DFT results

Mo3N2 [R-3m] was studied in r²SCAN+rVV10, where its volume per atom equals 11 A^3/atom.